Calculated properties

With PBEsol, we obtain for a neutral yttrium-site vacancy in Fe2Y2CSi2 (space group C2/m) (28-atom supercell, elemental reference states) an energy of formation of 4.66 eV.

Calculations on a neutral Zn-on-As antisite (7-fold site) in SrCaZn2As3 (space group P-1) (28-atom cell, from the pure elements) with PBEsol yield an energy of formation of 2.26 eV.

Calculations on a neutral sulfur-site vacancy (next to 1 Cu, 1 Ge and 2 Ir) in IrCuGeS4 (space group Imma) (28-atom supercell, elemental reference states) with HSE06 (remark: doubtful: it includes the strain energy of another functional's geometry) yield an energy of formation of 3.40 eV.

With PET-OMat-S+D3(BJ) (machine-learned potential), we obtain for a neutral S vacancy (site 3 of 3) in TiSn3S6Se2 (space group P-3m1) (36-atom cell, from the pure elements) an energy of formation of 1.60 eV.

With HSE06, we obtain for a neutral carbon-site vacancy (next to 1 Cr and 5 Ti) in Ti3CrC2N2 (space group P4mm) (32-atom supercell, elemental reference states) (remark: doubtful: it includes the strain energy of another functional's geometry) an energy of formation of 1.24 eV.

With r2SCAN+rVV10, we obtain for a neutral sulfur-on-lithium antisite defect (site 2 of 2) in MoLiS2 (space group P-1) (32-atom supercell, elemental reference states) an energy of formation of 3.55 eV.

With MS-B86bl, we obtain for a neutral copper-site vacancy in Al3Cu2NiHf2Sc (space group Amm2) (36-atom supercell, elemental reference states) (remark: doubtful: it includes the strain energy of another functional's geometry) an energy of formation of 1.76 eV.

With PET-OMat-S (machine-learned potential), we obtain for a neutral tellurium-site vacancy (next to 5 Pb and 1 Sr) in Pb3SrTe4 (space group Cmmm) (32-atom supercell, elemental reference states) an energy of formation of 2.18 eV.

With LDA, we obtain for a neutral Ga-on-Rh antisite in Ir2RhGa6 (space group P-3m1) (36-atom cell, from the pure elements) (remark: doubtful: it includes the strain energy of another functional's geometry) an energy of formation of 1.00 eV.

With LDA, we obtain for a neutral yttrium-site vacancy (3-fold site) in Ni2Y5As (space group Fmmm) (32-atom supercell, elemental reference states) (remark: doubtful: it includes the strain energy of another functional's geometry) an energy of formation of 1.76 eV.

With r2SCAN, we obtain for a neutral iridium-site vacancy (site 1 of 2) in Ir4La8Ba (space group P-1) (26-atom supercell, elemental reference states) an energy of formation of 2.45 eV.

Calculations on a neutral Li interstitial in InGa5P6 (space group Pm) (24-atom cell, from the pure elements) with r2SCAN+D3(BJ)-ATM yield an energy of formation of 0.69 eV.

With PBEsol, we obtain for neutral interstitial lithium in LiRbTeCl6 (space group P312) (27-atom supercell, elemental reference states) an energy of formation of -1.29 eV.

Calculations on a neutral silicon-site vacancy in PdCoSi (space group P4/nmm) (24-atom supercell, elemental reference states) with LDA (remark: doubtful: it includes the strain energy of another functional's geometry) yield an energy of formation of 4.16 eV.

Calculations on a neutral Ca vacancy in CaAuAl (space group P31m) (27-atom cell, from the pure elements) with HSE06 (remark: doubtful: it includes the strain energy of another functional's geometry) yield an energy of formation of 2.26 eV.

With PBEsol, we obtain for a neutral aluminum-on-zinc antisite defect (site 1 of 2) in AlZn2Ba (space group R3m) (32-atom supercell, elemental reference states) an energy of formation of 0.02 eV.